crystal  functional  remark  energy of mixing from Si and C in the P63/mmc structure [meV/atom]
wurtzite silicon carbide  r2SCAN  doubtful  -377.8